DFT (r2SCAN) gives Sn₅GeSi₄C₂ [Cm, #8] (biaxial ε∥ = -1%, (001) plane) an average volume per atom of 21 Å^3/atom.
DFT (r2SCAN) gives Cd2Zn3S5 [R3m] (remark: without LO-TO splitting) a maximum zone-center phonon frequency (no LO-TO splitting) of 341 cm⁻¹.
optB88-vdW+U gives Co₄SbAs₃S₄ [P1, #1] (remark: doubtful) a hole conductivity effective mass (directional harmonic mean) of 0.368 m_e.
hybrid DFT (HSE06) predicts that Ga₃BP₃Sb [Amm2, #38] (keeping the Al₃BP₃Sb lattice) has a calculated minimum direct band gap of 1.504 eV.
Hartree-Fock gives ZrTiPdPtSi₂ [I2₁2₁2₁, #24] a polycrystalline transverse sound velocity of 3.320 km s⁻¹ and a Debye temperature from elastic constants of 418.0 K.
DFT (r2SCAN) gives CdPb₃S₂Se₂ [Pmm2, #25] (keeping the MgPb₃S₂Se₂ lattice) (remark: without LO-TO splitting) a maximum zone-center phonon frequency (no LO-TO splitting) of 203 cm⁻¹.
vdW-DF3-opt1 gives CsLiCu2Br4 [I222] a hole conductivity effective mass (directional harmonic mean) of 1.335 m_e.
DFT-LDA predicts that BaCuAlSi₂ [I4̄m2, #119] has an average volume per atom of 19 Å^3/atom.
PET-OMat-S (machine-learned potential) predicts that CdSc2In [C2/m] has an ω_max(Γ) of the simulation cell of 234.3 cm⁻¹.
OFR2 predicts that Zr₂Mo [Fmmm, #69] has a DOS within ~0.4 eV of EF of 1.438 states/eV per atom.
DFT (PBEsol) predicts that Au₃SiF₇ [Cm, #8] (remark: doubtful) has an average electron effective mass of 1.52 m_e.
hybrid DFT (HSE06) predicts that LaY₃ [P6̄m2, #187] has a calculated electronic band gap of 0.0 eV.